{"formula": "In₂GeS₄", "sg": "#62", "case": "arsenic incorporated on the germanium sublattice", "xc": "HSE06 hybrid DFT", "transition level above valence band (+1/0) [eV]": 1.24, "transition level below conduction band (+1/0) [eV]": 0.05}
{"formula": "(0 0 1)-oriented Y₂FeGaC surface", "sg": "#123", "case": "terminated by a half layer of FeGa, with Y₂C beneath", "xc": "r2SCAN meta-GGA", "moment within spheres of topmost atoms (Fe) [μB]": 2.48}
{"formula": "PbUO₂(SeO₃)₂", "sg": "#26", "case": "hole self-trapping", "xc": "r2SCAN meta-GGA", "trapping energy [eV]": 0.52, "level above valence band [eV]": 1.26, "distortion energy [eV]": 0.74, "hopping barrier [eV]": 0.08}
{"formula": "(0001)-oriented Zr₅GeSb₃ surface", "sg": "#193", "case": "terminated by a half layer of Zr₂Ge, with Zr₃Sb₃ beneath", "xc": "r2SCAN meta-GGA", "work function [eV]": 3.37}
{"formula": "cubic magnesium germanide", "case": "promethium incorporated on the magnesium sublattice, at the defect's most favorable μ limit", "xc": "r²SCAN with HSE06 band edges", "formation energy with Fermi level at valence band top (charge +1) [eV]": 0.80, "formation energy with Fermi level at valence band top (charge 0) [eV]": 1.30}
{"formula": "niobium oxytrifluoride (NbOF₃)", "sg": "#63", "xc": "r²SCAN+rVV10", "layer spacing in the crystal [Å]": 4.09, "shortest contact between layers [Å]": 2.82}
{"formula": "Cu₂InAlS₄", "sg": "#82", "case": "hydrogen at an interstitial site", "xc": "HSE06 hybrid DFT", "transition level above valence band (+1/-1) [eV]": 1.30, "transition level below conduction band (+1/-1) [eV]": 0.77}
{"formula": "Ba2LuO4", "sg": "I4/mmm", "xc": "r2SCAN meta-GGA", "nearest neighbours (Lu–O) [Å]": 2.14, "nearest neighbours (Ba–O) [Å]": 2.58}